Calculated properties

the Sc-Ag-In compound Sc3AgIn2 [P-3m1] was studied in HSEsol, where its theoretical band gap E_g equals 0.00 eV.
Within DFT-PBEsol, the Cs-Ga compound Cs2Ga3 [I4/mmm] is found to have a theoretical band gap E_g of 0.00 eV.
Within HISS, Hf2Pt12AlGa [I4/mmm] is found to have a theoretical band gap E_g of 0.00 eV.
Within DD-r2SCANH, LaYCu2S2Te2 [Pc] is found to have a theoretical band gap E_g of 1.16 eV.
Within PBEsol+DMFT, the (100) surface of YNi2Sb2 [P4/nmm] (4.4 Å film) is found to have a theoretical band gap E_g of 0.00 eV.
Within DFT-HSE06, tungsten iron sulfide (W3FeS4) [P-1] is found to have a theoretical band gap E_g of 0.82 eV.
Sc2PdAg [Fm-3m] was studied in r2SCAN+rVV10+SOC, where its theoretical band gap E_g equals 0.00 eV.
The (11-20) facet of KIrF6 (potassium hexafluoroiridate(V)) [R-3m] (7.6 Å film) was studied in HISS, where its theoretical band gap E_g equals 3.02 eV.